HSE06 on r2SCAN geometries run on amorphous oxide with a metal composition of In:Ga:Zn = 2:1:1, In atom (bonded to 6 O; 3.13 Å from the defect) at interstitial H (charge -1; as a hydroxyl; nearest metals In at 2.8 Å, In at 2.8 Å, In at 2.9 Å, In at 3.0 Å and In at 3.1 Å) (remark: such values missed their lab check, which had only other elements; a learned potential made the glass; it may ionize in a larger cell; metals trap two of the electrons, and in HSE06 such forms are almost never as stable as charge +1; includes a lasting rearrangement of the glass) finished: ¹¹⁵In quadrupolar coupling constant C_Q = -202 MHz
r2SCAN+rVV10 run on single Mo_ad on Si(111) with all top-layer Si atoms singly F-terminated (remark: this method missed its lab check on barriers; the adatom is metastable, as it's lower once it enters or rearranges the surface; it may sink or react before it hops; functionals disagree on its spin; an idealized termination) finished: E_d (hopping, easiest direction) = 1.201 eV
ωB97X-D3(BJ) run on gaseous PtCp(OH)⁻, doublet, rearranged, anion of: (cyclopentadienyl)(hydroxo)platinum finished: zero point energy (ZPE) = 2.575 eV
DFT-HSE06 run on platinum-electrode stack, Pt(111)/a-HfO2/Pt(111), with one oxygen vacancy, in amorphous HfO2, 3.5 Å from the outermost electrode layer at interface 1, site with 3 Hf nearest neighbours, areal density 9.9×10¹³ cm⁻² (remark: one site in one model; includes another atom's leaving its site; run without spin; not checked against measurements) finished: formation energy at the metal gate Fermi level, chemical potential from O2 molecules = 1.35 eV, energy cost of moving oxygen from this site to an interstitial site deep in the electrode (negative when favourable) = 2.30 eV
rev-vdW-DF2 run on adsorbed SiHCl2 on Rh(111) finished: q_ads (Bader) = 0.25 e, ΔΦ_ads at an area of 1.01 nm² per adsorbate = -0.30 eV, wavenumber of the stiffest harmonic adsorbate mode = 2126 1/cm
RPBE//rev-vdW-DF2 run on Al(N(CH3)2)2Cl/CoAl(110) (Al/Co termination) (remark: the same calculation in rev-vdW-DF2 missed its lab check) finished: E_ad (negative = bound) = -0.98 eV, energy of formation from Al(s), CH4(g), NH3(g), HCl(g) and H2(g) = 2.21 eV
ωB97M-V/SMD//B3LYP-D4 run on the aqueous oxidation of the Si-Si bond of Si(SiH3)F2-SiH3 (a cluster model of silicon) by Br2, 3 further explicit waters, etchant at 1 mol/L, one-step oxidation (remark: this method missed its lab check; the change with temperature is unreliable) finished: Gibbs free energy barrier at 80 °C (largest rise from the reactants or any preceding minimum) = 87.9 kJ mol⁻¹, log10 of the per-bond transition state theory rate in s⁻¹ at 80 °C in 1 M etchant = -0.1
DFT (LDA) run on polar o-Hf0.5Zr0.5O2 with 6.25% of the cations replaced by Ga and 1.56% of the O sites left vacant as compensation, coherently strained (001) film, +1% biaxial, disorder represented by one Hf15Zr15Ga2O63 quasirandom cell, single ferroelectric domain, 1-axis long, 3-axis parallel to the fluorite-referenced polarization (remark: not checked against measurements) finished: d33,f along the film normal = -4.22 pm/V
RPBE//rev-vdW-DF2 run on the reaction CH2CHCHCO* + O* → CHCHCHCO* + OH* on Ru(0001) (remark: not checked against measurements) finished: reaction energy with each species adsorbed separately = 0.43 eV
B3LYP-D4/C-PCM run on second transition state in the aqueous cleavage of the Si-N bond of Si(NH2)F2-N(SiH3)2 (a cluster model of silicon nitride) by HF with H3O⁺, 3 further explicit waters, etchant at 1 mol/L, its parts already together, associative path; at this point: Si-O forms finished: length of the Si–N bond to the leaving group = 1.724 Å, magnitude of the imaginary vibrational frequency = 72 1/cm, Si···O distance for the bond being formed = 2.951 Å, attack angle relative to the bond to the leaving group = 174 degrees
DFT-r2SCAN run on amorphous InGaZnO4, Ga atom (bonded to 4 O at 1.79 to 1.95 Å), defect-free, quenched sample 1 (remark: such values missed their lab check; a learned potential made the glass) finished: NQCC C_Q for Ga-71 = 22.1 MHz, asymmetry parameter η of the electric field gradient tensor = 0.87
r2SCAN-D4//PBE0-D3(BJ) run on gas-phase reaction HfCl3(NEtMe) → HfCl3(NHMe) + C2H4 (remark: not checked against measurements) finished: 298 K reaction enthalpy = 90.8 kJ mol⁻¹
ωB97M-V/C-PCM//B3LYP-D4 run on reaction in water in which HO2⁻ oxidizes the Ge–Si bond of Ge(OSiH3)2(SiH3)-SiH3 (a molecular model of SiGe underneath its native oxide), 1 M etchant, +3 explicit H2O, multi-step oxidation (remark: this method missed its lab check) finished: G(reactant complex) − G(separated reactants) at 25 °C = 17.5 kJ mol⁻¹, Gibbs free energy change at 25 °C from the separated reactants to transition state 1 (Si-O bond-forming step) = 15.7 kJ mol⁻¹, G_rel of the first intermediate (uncleaved bond) at 25 °C, referenced to the free reactants = -26.0 kJ mol⁻¹, ΔG(INT2) vs. separated reactants (bond broken, site left vacant, 25 °C) = -40.9 kJ mol⁻¹, Gibbs energy of the third transition state relative to the separated reactants (Ge-O forms, O-O breaks and H transfer, 25 °C) = -5.5 kJ/mol, ΔG_PC relative to isolated reactants (T = 25 °C) = -468.7 kJ mol⁻¹
DFT (LDA) run on wurtzite AlN with 8.33% La on the cation sublattice, (0001) epitaxial film, biaxial strain of 0%, alloy modelled by one Al44La4N48 SQS, spatially uniform P reversal passing through hexagonal BN-like layers (remark: the same calculation in r2SCAN+rVV10 missed its lab check; real films switch at far lower fields) finished: homogeneous-switching coercive field from the path's steepest slope, forward = 35.1 MV/cm, intrinsic coercive field from the maximum slope of the switching path, backward = 34.5 MV/cm
CCSD(T)//ωB97X-D3(BJ) run on F⁺ fragment ion production via e⁻ + SnF(OH)2 → Sn(OH)2 + F⁺ + 2e⁻ in the gas phase (remark: not checked against measurements) finished: thermodynamic threshold (T = 0 K) = 20.18 eV
r2SCAN+rVV10 run on a free-standing (-101) film of 8 cation layers cut from monoclinic (P21/c) HfO2, with 3 NH3 taken up on each face per 35 Å² cell (remark: not checked against measurements; some molecules are loosely bound and turn easily; sensitive to the arrangement of H) finished: mean length of the bonds from μ_2-NH2 to cations on the higher-vacuum-level face = 2.29 Å, average Bader charge of NH2 bridging 2 cations on the termination with the higher vacuum level = -0.62 e, mean Bader charge of NH3 bound to no cations (at the face with the higher vacuum level) = 0.01 e, mean bond distance of NH3 attached to 1 cation on the side with the higher vacuum level = 2.32 Å, average partial charge (Bader) on NH3 attached to 1 cation on the face where the vacuum level is higher = 0.04 e, average metal–oxygen bond distance for O bonded to 3 cations on the side with the higher vacuum level = 2.09 Å